First-principles data

compound & space group & method & r2SCAN saturation magnetization μ_0M_s [T] \\
\hline
cesium ruthenium bromide CsRuBr6 & R-3m, no. 166 & r2SCAN meta-GGA & 0.00 \\
Ba$_3$FeSbO$_7$ & I4mm & r2SCAN meta-GGA & 0.00 \\
Rb$_2$NaFeF$_6$ & Fm$\bar{3}$m & r2SCAN meta-GGA & 0.00 \\
HgMnBr$_4$ & R$\bar{3}$m & r2SCAN meta-GGA & 0.35 \\